First-principles data

According to RPBE + transition-state theory with r2SCAN vibrations, the Si adatom on Mo/Si-terminated A15 Mo3Si(100) (ideal cut, lowest-energy termination) (remark: the same calculation in r2SCAN missed its lab check on pure metals' adatoms) has a log10 of the defect's own diffusion coefficient in cm²/s at 300 °C (along the slower of two perpendicular surface axes) of -7.6, a log10 of the surface mass-transport diffusivity δD in cm³/s at 100 °C (along the slower of two perpendicular surface axes, stoichiometric crystal) of -25.9, a log10 of the surface mass-transport diffusivity δD in cm³/s at 300 °C (along the slower of two perpendicular surface axes, stoichiometric crystal) of -20.3 and a log10 of the surface mass-transport diffusivity δD in cm³/s at 400 °C (along the slower of two perpendicular surface axes, stoichiometric crystal) of -18.8.

At the RPBE + transition-state theory with r2SCAN vibrations level, a titanium-site vacancy (V_Ti) in TiSi (Pnma, No. 62) (remark: the same calculation in r2SCAN missed its lab check on diffusion in compounds) shows a log10 of the defect's own diffusion coefficient in cm²/s at 300 °C (along c) of -29.4.

At the PBEsol + transition-state theory with an assumed prefactor level, an Al adatom on the (311) surface of fcc Al (ideal cut) (remark: the same calculation in r2SCAN missed its lab check; no saddle was resolved above the path's highest minimum; the saddle point is unconfirmed) shows a log10 of the defect's own diffusion coefficient in cm²/s at 300 °C (along [0-11]) of -5.2, a log10 of the surface mass-transport diffusivity δD in cm³/s at 100 °C (along [0-11]) of -18.0, a log10 of the surface mass-transport diffusivity δD in cm³/s at 300 °C (along [0-11]) of -15.4 and a log10 of the surface mass-transport diffusivity δD in cm³/s at 400 °C (along [0-11]) of -14.7.

According to r2SCAN + transition-state theory with r2SCAN vibrations, a calcium-site vacancy (V_Ca) in Al4Ca (I4/mmm, No. 139) (remark: this method missed its lab check on diffusion in compounds; a lower path may exist) has a log10 of the defect's own diffusion coefficient in cm²/s at 300 °C (in the basal plane) of -26.1.